First-principles data

amorphous InGaZnO_x (In/Ga/Zn molar ratio 2/1/3), O atom (bonded to 1 In and 2 Ga; 3.00 Å from the defect) at an O vacancy holding two H (charge 0; as two H on metals; the missing O was bonded to 1 Ga and 3 Zn; nearest metals Zn at 1.9 Å, Zn at 2.0 Å, Zn at 2.5 Å, Ga at 3.2 Å and Zn at 3.3 Å)
functional: HSE06 on r2SCAN geometries
remark: such values missed their lab check; a learned potential made the glass
¹⁷O QCC (C_Q): 5.50 MHz

amorphous InZnO_x (In/Zn = 2/1), O atom (bonded to 1 In and 3 Zn at 1.92 to 2.14 Å), defect-free, melt-quenched sample 6
functional: LAK on r2SCAN geometries
remark: such values missed their lab check; a learned potential made the glass
¹⁷O QCC (C_Q): 3.88 MHz

amorphous InGaZnO_x (In/Ga/Zn molar ratio 1/3/2), O atom (bonded to 3 Ga and 1 Zn; 3.87 Å from the defect) at interstitial H (charge +1; as a hydroxyl; nearest metals Zn at 2.2 Å, Zn at 2.4 Å, In at 2.6 Å, Zn at 2.6 Å and Ga at 2.9 Å)
functional: LAK on r2SCAN geometries
remark: such values missed their lab check; a learned potential made the glass
¹⁷O QCC (C_Q): -2.12 MHz

amorphous In-Ga-Zn oxide (In:Ga:Zn = 2:1:2), O atom (bonded to 3 In and 1 Ga; 2.68 Å from the defect) at an O vacancy (charge 0; the missing O was bonded to 2 In and 2 Ga; nearest metals In at 1.9 Å, Ga at 2.1 Å, Ga at 2.2 Å, In at 2.4 Å and Zn at 2.9 Å)
functional: HSE06 on r2SCAN geometries
remark: such values missed their lab check; a learned potential made the glass; it may ionize in a larger cell
¹⁷O QCC (C_Q): 1.97 MHz

amorphous InGaZnO_x (In/Ga/Zn molar ratio 3/2/1), O atom (bonded to 1 In and 2 Ga; 3.23 Å from the defect) at an O vacancy holding one H (charge -1; as H on metal; the missing O was bonded to 2 In, 1 Ga and 1 Zn; nearest metals Ga at 2.1 Å, In at 2.1 Å, Zn at 2.5 Å, In at 2.5 Å and In at 3.6 Å)
functional: DFT (r2SCAN)
remark: such values missed their lab check; a learned potential made the glass; metals trap two of the electrons, and in HSE06 such forms are almost never as stable as charge +1; includes a lasting rearrangement of the glass; the sign means little, as η is near 1
¹⁷O QCC (C_Q): 3.80 MHz
EFG asymmetry parameter η: 0.90

amorphous InGaZnO_x (In/Ga/Zn molar ratio 1/3/6), O atom (bonded to 1 In and 3 Zn; 2.94 Å from the defect) at an O vacancy with one H 4.2 Å away (charge -1; as H on metal; the missing O was bonded to 1 Ga and 3 Zn; the metals nearest to the vacant site are Zn at 1.4 Å, Zn at 1.4 Å, Zn at 1.6 Å, Zn at 3.4 Å and Zn at 3.4 Å)
functional: LAK on r2SCAN geometries
remark: such values missed their lab check; a learned potential made the glass; metals trap two of the electrons, and in HSE06 such forms are almost never as stable as charge +1
¹⁷O QCC (C_Q): -1.68 MHz

amorphous InGaZnO_x (In/Ga/Zn molar ratio 1/1/2), O atom (bonded to 1 In, 1 Ga and 2 Zn; 2.76 Å from the defect) at interstitial H (charge -1; as H on metal; nearest metals Zn at 1.6 Å, In at 1.9 Å, Ga at 2.5 Å, Ga at 3.0 Å and Ga at 3.4 Å)
functional: LAK on r2SCAN geometries
remark: such values missed their lab check; a learned potential made the glass; usually not the lowest form at this charge; includes a lasting rearrangement of the glass
¹⁷O QCC (C_Q): -2.20 MHz

a-Ga2O3, O atom (neighbours Ga at 1.89 Å (which has 4 O), Ga at 1.91 Å (4 O), Ga at 2.01 Å (5 O); 1.68 Å from the defect) at an O vacancy (charge +2; the missing O was bonded to 3 Ga; nearest metals Ga at 1.6 Å, Ga at 2.0 Å, Ga at 2.1 Å, Ga at 3.6 Å and Ga at 3.6 Å)
functional: DFT (r2SCAN)
remark: such values missed their lab check; a learned potential made the glass; includes a lasting rearrangement of the glass
¹⁷O QCC (C_Q): 6.46 MHz
EFG asymmetry parameter η: 0.35

amorphous InGaO_x (In/Ga = 1/2), O atom (bonded to 1 In and 2 Ga at 1.83 to 2.09 Å) (the 2nd highest in coupling of 3 such), defect-free, melt-quenched sample 6
functional: LAK on r2SCAN geometries
remark: such values missed their lab check; a learned potential made the glass
¹⁷O QCC (C_Q): 5.09 MHz

amorphous GaZnO_x (Ga/Zn = 1/1), O atom (bonded to 1 Ga and 2 Zn; 3.23 Å from the defect) at interstitial H (charge +1; as a hydroxyl; nearest metals Ga at 2.4 Å, Ga at 2.5 Å, Ga at 2.6 Å, Zn at 2.9 Å and Zn at 3.1 Å)
functional: DFT (r2SCAN)
remark: such values missed their lab check; a learned potential made the glass; includes a lasting rearrangement of the glass
¹⁷O QCC (C_Q): 4.98 MHz
EFG asymmetry parameter η: 0.58

amorphous InGaZnO_x (In/Ga/Zn molar ratio 1/4/1), O atom (bonded to 1 In and 2 Ga; 3.77 Å from the defect) at an O vacancy (charge 0; the missing O was bonded to 3 Ga; nearest metals Ga at 1.4 Å, Ga at 1.7 Å, Ga at 2.0 Å, Ga at 3.3 Å and Ga at 3.7 Å)
functional: LAK on r2SCAN geometries
remark: such values missed their lab check; a learned potential made the glass; includes a lasting rearrangement of the glass
¹⁷O QCC (C_Q): 4.74 MHz

amorphous GaZnO_x (Ga/Zn = 1/5), O atom (bonded to 4 Zn; 2.90 Å from the defect) at interstitial H (charge -1; as a hydroxyl; nearest metals Ga at 2.4 Å, Zn at 2.4 Å, Zn at 2.8 Å, Zn at 3.0 Å and Zn at 3.1 Å)
functional: HSE06 on r2SCAN geometries
remark: such values missed their lab check; a learned potential made the glass; metals trap two of the electrons, and in HSE06 such forms are almost never as stable as charge +1; includes a lasting rearrangement of the glass
¹⁷O QCC (C_Q): 2.69 MHz

amorphous In-Ga-Zn oxide (In:Ga:Zn = 2:3:1), O atom (bonded to 1 In and 3 Ga; 3.83 Å from the defect) at interstitial H (charge -1; as H on metal; nearest metals Ga at 1.5 Å, Ga at 2.5 Å, Ga at 2.7 Å, In at 2.9 Å and In at 3.2 Å)
functional: DFT (r2SCAN)
remark: such values missed their lab check; a learned potential made the glass; usually not the lowest form at this charge
¹⁷O QCC (C_Q): 4.56 MHz
EFG asymmetry parameter η: 0.10

amorphous InZnO_x (In/Zn = 1/5), O atom (bonded to 2 In and 2 Zn; 3.28 Å from the defect) at two interstitial H from a split H2 (charge 0; as one H on metal and a hydroxyl; the metals nearest to either H are Zn at 1.6 Å, Zn at 2.4 Å, Zn at 2.5 Å, In at 2.6 Å and In at 2.7 Å)
functional: DFT (r2SCAN)
remark: such values missed their lab check; a learned potential made the glass; includes a lasting rearrangement of the glass
¹⁷O QCC (C_Q): -3.11 MHz
EFG asymmetry parameter η: 0.55

amorphous In-Ga oxide (In:Ga = 1:1), O atom (bonded to 1 In and 2 Ga; 3.69 Å from the defect) at interstitial H (charge +1; as a hydroxyl; nearest metals Ga at 2.3 Å, Ga at 2.4 Å, Ga at 2.7 Å, Ga at 2.8 Å and In at 2.9 Å)
functional: LAK on r2SCAN geometries
remark: such values missed their lab check; a learned potential made the glass
¹⁷O QCC (C_Q): 5.10 MHz

amorphous Ga-Zn oxide (Ga:Zn = 2:1), O atom (bonded to 2 Ga and 1 Zn; 2.20 Å from the defect) at interstitial H (charge -1; as a hydroxyl; nearest metals Ga at 2.5 Å, Ga at 2.5 Å, Ga at 2.6 Å, Ga at 3.0 Å and Ga at 3.1 Å)
functional: HSE06 on r2SCAN geometries
remark: such values missed their lab check; a learned potential made the glass; metals trap two of the electrons; includes a lasting rearrangement of the glass
¹⁷O QCC (C_Q): 5.61 MHz

amorphous InGaZnO_x (In/Ga/Zn molar ratio 10/1/1), O atom (bonded to 2 In and 1 Zn; to 3 In and 1 Zn without the defect; 3.04 Å from the defect) at an O vacancy holding two H (charge 0; as two H on metals; the missing O was bonded to 3 In and 1 Ga; nearest metals Ga at 1.8 Å, In at 2.3 Å, In at 2.4 Å, In at 2.5 Å and In at 3.6 Å)
functional: DFT (r2SCAN)
remark: such values missed their lab check; a learned potential made the glass; includes a lasting rearrangement of the glass
¹⁷O QCC (C_Q): 1.60 MHz
EFG asymmetry parameter η: 0.73

amorphous InGaO_x (In/Ga = 1/5), O atom (bonded to 1 In and 2 Ga; 3.25 Å from the defect) at interstitial H (charge +1; as a hydroxyl; nearest metals Ga at 2.3 Å, Ga at 2.5 Å, In at 2.8 Å, Ga at 2.8 Å and In at 3.3 Å)
functional: DFT (r2SCAN)
remark: such values missed their lab check; a learned potential made the glass; includes a lasting rearrangement of the glass
¹⁷O QCC (C_Q): 4.38 MHz
EFG asymmetry parameter η: 0.54

amorphous InZnO_x (In/Zn = 1/3), O atom (bonded to 2 In and 2 Zn; to 2 In and 1 Zn without the defect; 3.79 Å from the defect) at an O vacancy with one H 3.7 Å away (charge -1; as H on metal; the missing O was bonded to 4 Zn; the metals nearest to the vacant site are Zn at 1.3 Å, Zn at 1.7 Å, Zn at 1.7 Å, Zn at 2.8 Å and In at 3.3 Å)
functional: HSE06 on r2SCAN geometries
remark: such values missed their lab check; a learned potential made the glass; it may ionize in a larger cell; metals trap two of the electrons, and in HSE06 such forms are almost never as stable as charge +1; includes a lasting rearrangement of the glass
¹⁷O QCC (C_Q): 3.76 MHz

amorphous InGaZnO_x (In/Ga/Zn molar ratio 1/1/4), O atom (bonded to 1 In and 3 Zn; 3.05 Å from the defect) at an O vacancy holding one H (charge +1; as H on metal; the missing O was bonded to 1 In and 2 Zn; nearest metals Zn at 1.7 Å, Zn at 1.7 Å, Zn at 2.8 Å, In at 3.0 Å and In at 3.3 Å)
functional: HSE06 on r2SCAN geometries
remark: such values missed their lab check; a learned potential made the glass; includes a lasting rearrangement of the glass
¹⁷O QCC (C_Q): 1.12 MHz

amorphous GaZnO_x (Ga/Zn = 5/1), O atom (bonded to 3 Ga at 1.85 to 1.90 Å), defect-free, melt-quenched sample 5
functional: LAK on r2SCAN geometries
remark: such values missed their lab check; a learned potential made the glass
¹⁷O QCC (C_Q): 4.21 MHz

amorphous InGaO_x (In/Ga = 2/1), O atom (bonded to 2 In and 1 Ga; 2.66 Å from the defect) at interstitial H (charge -1; as H on metal; nearest metals In at 1.9 Å, In at 1.9 Å, Ga at 2.6 Å, In at 3.2 Å and Ga at 3.3 Å)
functional: DFT (r2SCAN)
remark: such values missed their lab check; a learned potential made the glass; usually not the lowest form at this charge; includes a lasting rearrangement of the glass
¹⁷O QCC (C_Q): 5.51 MHz
EFG asymmetry parameter η: 0.52

amorphous InGaZnO_x (In/Ga/Zn molar ratio 4/1/1), O atom (bonded to 3 In and 1 Ga; to 4 In and 1 Ga without the defect; 3.05 Å from the defect) at interstitial H (charge +1; as a hydroxyl; nearest metals Zn at 2.3 Å, Ga at 2.5 Å, In at 2.6 Å, In at 3.4 Å and In at 3.4 Å)
functional: DFT (r2SCAN)
remark: such values missed their lab check; a learned potential made the glass; includes a lasting rearrangement of the glass
¹⁷O QCC (C_Q): 2.65 MHz
EFG asymmetry parameter η: 0.31

amorphous In-Ga-Zn oxide (In:Ga:Zn = 5:1:3), O atom (bonded to 3 In and 1 Zn; 2.79 Å from the defect) at interstitial H (charge +1; as a hydroxyl; nearest metals Zn at 2.3 Å, Zn at 2.4 Å, Zn at 2.6 Å, In at 2.8 Å and Zn at 3.0 Å)
functional: HSE06 on r2SCAN geometries
remark: such values missed their lab check; a learned potential made the glass
¹⁷O QCC (C_Q): 1.90 MHz